Simulation summary

A native Si interstitial (Si_i) in β-trisilicon tetranitride (μ_tot(q = +2) = 0 μB, μ_tot(q = +1) = 1 μB) was studied in DD-r2SCAN (remark: such values missed their lab check), where its Franck–Condon shift dFC in charge state +2, from the geometry of charge state +1 equals 0.81 eV, its Huang–Rhys factor for lattice relaxation after the charge-state change +1 → +2, evaluated in charge state +2 equals 16, its effective phonon energy ħΩ in charge state +2, along the +2/+1 configuration coordinate equals 42 meV, its Franck–Condon shift dFC in charge state +1, from the geometry of charge state +2 equals 0.73 eV, its Huang–Rhys factor for lattice relaxation after the charge-state change +2 → +1, evaluated in charge state +1 equals 24 and its effective phonon energy ħΩ in charge state +1, along the +2/+1 configuration coordinate equals 23 meV.